First-principles data

## tetragonal YCa₂O₃ in No. 139
r2SCAN+rVV10 results
surface energy of the lowest termination of the easiest face: 0.69 J/m²
work function of the lowest termination of the easiest face: 3.35 eV

## tetragonal Ac₅RaSb₂Te₄ in No. 123
r2SCAN+rVV10 results
surface energy of the lowest termination of the easiest face: 0.41 J/m²
work function of the lowest termination of the easiest face: 1.72 eV

## triclinic Ta₈CsTe₁₂ in No. 2
r2SCAN+rVV10 results
surface energy of the lowest termination of the easiest face: 0.11 J/m²
work function of the lowest termination of the easiest face: 2.98 eV

## tetragonal Pt₂Sc₄Th₂SrBaGe₂N₂ in No. 129
DFT (r2SCAN) results
surface energy of the lowest termination of the easiest face: 0.23 J/m²
work function of the lowest termination of the easiest face: 1.74 eV

## rhombohedral Th₂La₂CN₃ in No. 166
DFT (r2SCAN) results
surface energy of the lowest termination of the easiest face: 0.84 J/m²

## Ta10NbPd in Cmmm
DFT (r2SCAN) results
surface energy of the lowest termination of the easiest face: 1.94 J/m²
work function of the lowest termination of the easiest face: 4.16 eV
share of Pd in the easiest face as seen from above: 77 %

## tetragonal MgLa₅ in No. 123
DFT (r2SCAN) results
surface energy of the lowest termination of the easiest face: 0.62 J/m²

## Sr2Ir3Ga in R-3m
DFT (r2SCAN) results
surface energy of the lowest termination of the easiest face: 0.38 J/m²
work function of the lowest termination of the easiest face: 2.42 eV